Calculated properties

formula	case	theory	remark	result
gaseous SiF3(Me-amd)	name: (N,N'-dimethylacetamidinato)trifluorosilane	ωB97M-V//ωB97X-D3(BJ)	the ion is at best metastable	C 2p contribution to the orbital occupied by the extra electron at the optimized anion geometry 45 %; N 2p contribution to the orbital occupied by the extra electron at the optimized anion geometry 25 %; H 1s contribution to the orbital occupied by the extra electron at the optimized anion geometry 10 %; C 2s contribution to the orbital occupied by the extra electron at the optimized anion geometry 6 %; proportion of the additional electron's orbital in the relaxed negative ion not described by the free atoms' occupied shells 8 %; RMS radius of the excess-electron orbital in the relaxed anion 1.9 Å
gaseous Ru(CO)4(PF3)	name: tetracarbonyl(trifluorophosphine)ruthenium	ωB97M-V//ωB97X-D3(BJ)	-	C 2p contribution to the orbital occupied by the extra electron at the optimized anion geometry 41 %; O 2p contribution to the orbital occupied by the extra electron at the optimized anion geometry 22 %; Ru 4d contribution to the orbital occupied by the extra electron at the optimized anion geometry 18 %; C 2s contribution to the orbital occupied by the extra electron at the optimized anion geometry 10 %; proportion of the additional electron's orbital in the relaxed negative ion not described by the free atoms' occupied shells 5 %; RMS radius of the excess-electron orbital in the relaxed anion 1.9 Å
gaseous SiF3(hfac)	name: trifluoro(hexafluoroacetylacetonato)silane	ωB97M-V//ωB97X-D3(BJ)	-	C 2p contribution to the orbital occupied by the extra electron at the optimized anion geometry 66 %; O 2p contribution to the orbital occupied by the extra electron at the optimized anion geometry 25 %; F 2p contribution to the orbital occupied by the extra electron at the optimized anion geometry 5 %; RMS radius of the excess-electron orbital in the relaxed anion 1.9 Å
gaseous RhCp(C2H4)(CO)	name: carbonyl(cyclopentadienyl)(ethylene)rhodium	ωB97M-V//ωB97X-D3(BJ)	-	C 2p contribution to the orbital occupied by the extra electron at the optimized anion geometry 40 %; Rh 4d contribution to the orbital occupied by the extra electron at the optimized anion geometry 38 %; C 2s contribution to the orbital occupied by the extra electron at the optimized anion geometry 8 %; O 2p contribution to the orbital occupied by the extra electron at the optimized anion geometry 8 %; proportion of the additional electron's orbital in the relaxed negative ion not described by the free atoms' occupied shells 4 %; RMS radius of the excess-electron orbital in the relaxed anion 2.2 Å
gaseous Ni(allyl)2	name: bis(allyl)nickel	ωB97M-V//ωB97X-D3(BJ)	-	C 2p contribution to the orbital occupied by the extra electron at the optimized anion geometry 54 %; Ni 3d contribution to the orbital occupied by the extra electron at the optimized anion geometry 40 %; RMS radius of the excess-electron orbital in the relaxed anion 2.0 Å
gaseous Zn(OH)(acac)	name: (acetylacetonato)(hydroxo)zinc	ωB97M-V//ωB97X-D3(BJ)	-	C 2p contribution to the orbital occupied by the extra electron at the optimized anion geometry 62 %; O 2p contribution to the orbital occupied by the extra electron at the optimized anion geometry 23 %; H 1s contribution to the orbital occupied by the extra electron at the optimized anion geometry 9 %; proportion of the additional electron's orbital in the relaxed negative ion not described by the free atoms' occupied shells 6 %; RMS radius of the excess-electron orbital in the relaxed anion 2.1 Å
gaseous Mo(C2H4)(CO)4	name: tetracarbonyl(ethylene)molybdenum	ωB97M-V//ωB97X-D3(BJ)	-	C 2p contribution to the orbital occupied by the extra electron at the optimized anion geometry 51 %; Mo 4d contribution to the orbital occupied by the extra electron at the optimized anion geometry 23 %; O 2p contribution to the orbital occupied by the extra electron at the optimized anion geometry 14 %; proportion of the additional electron's orbital in the relaxed negative ion not described by the free atoms' occupied shells 5 %; RMS radius of the excess-electron orbital in the relaxed anion 2.2 Å
gaseous GaBr3(C2H4)	name: tribromo(ethylene)gallium	ωB97M-V//ωB97X-D3(BJ)	-	C 2p contribution to the orbital occupied by the extra electron at the optimized anion geometry 78 %; Br 4p contribution to the orbital occupied by the extra electron at the optimized anion geometry 8 %; Ga 4s contribution to the orbital occupied by the extra electron at the optimized anion geometry 5 %; RMS radius of the excess-electron orbital in the relaxed anion 1.9 Å
gaseous Sn(acac)2	name: bis(acetylacetonato)tin	ωB97M-V//ωB97X-D3(BJ)	-	C 2p contribution to the orbital occupied by the extra electron at the optimized anion geometry 65 %; O 2p contribution to the orbital occupied by the extra electron at the optimized anion geometry 21 %; H 1s contribution to the orbital occupied by the extra electron at the optimized anion geometry 9 %; proportion of the additional electron's orbital in the relaxed negative ion not described by the free atoms' occupied shells 5 %; RMS radius of the excess-electron orbital in the relaxed anion 2.1 Å
gaseous CFBr	name: bromofluoromethylene	ωB97M-V//ωB97X-D3(BJ)	-	C 2p contribution to the orbital occupied by the extra electron at the optimized anion geometry 80 %; F 2p contribution to the orbital occupied by the extra electron at the optimized anion geometry 10 %; Br 4p contribution to the orbital occupied by the extra electron at the optimized anion geometry 7 %; RMS radius of the excess-electron orbital in the relaxed anion 1.4 Å
gaseous Ge(OH)(acac)	name: (acetylacetonato)(hydroxo)germanium	ωB97M-V//ωB97X-D3(BJ)	-	C 2p contribution to the orbital occupied by the extra electron at the optimized anion geometry 65 %; O 2p contribution to the orbital occupied by the extra electron at the optimized anion geometry 20 %; H 1s contribution to the orbital occupied by the extra electron at the optimized anion geometry 9 %; proportion of the additional electron's orbital in the relaxed negative ion not described by the free atoms' occupied shells 4 %; RMS radius of the excess-electron orbital in the relaxed anion 2.1 Å
gaseous BBr3(py)	name: tribromo(pyridine)boron	ωB97M-V//ωB97X-D3(BJ)	-	C 2p contribution to the orbital occupied by the extra electron at the optimized anion geometry 74 %; N 2p contribution to the orbital occupied by the extra electron at the optimized anion geometry 20 %; RMS radius of the excess-electron orbital in the relaxed anion 2.1 Å
gaseous PhCN	name: benzonitrile	ωB97M-V//ωB97X-D3(BJ)	-	C 2p contribution to the orbital occupied by the extra electron at the optimized anion geometry 84 %; N 2p contribution to the orbital occupied by the extra electron at the optimized anion geometry 13 %; RMS radius of the excess-electron orbital in the relaxed anion 2.4 Å
gaseous CH2NHMe	name: methylaminomethyl radical	ωB97M-V//ωB97X-D3(BJ)	more diffuse functions might bind the anion more; the ion is at best metastable	C 2p contribution to the orbital occupied by the extra electron at the optimized anion geometry 66 %; N 2p contribution to the orbital occupied by the extra electron at the optimized anion geometry 15 %; C 2s contribution to the orbital occupied by the extra electron at the optimized anion geometry 9 %; proportion of the additional electron's orbital in the relaxed negative ion not described by the free atoms' occupied shells 7 %; RMS radius of the excess-electron orbital in the relaxed anion 1.8 Å
gaseous BH3(CO)	name: carbonyltrihydridoboron	ωB97M-V//ωB97X-D3(BJ)	-	C 2p contribution to the orbital occupied by the extra electron at the optimized anion geometry 50 %; O 2p contribution to the orbital occupied by the extra electron at the optimized anion geometry 26 %; H 1s contribution to the orbital occupied by the extra electron at the optimized anion geometry 7 %; C 2s contribution to the orbital occupied by the extra electron at the optimized anion geometry 4 %; proportion of the additional electron's orbital in the relaxed negative ion not described by the free atoms' occupied shells 10 %; RMS radius of the excess-electron orbital in the relaxed anion 1.7 Å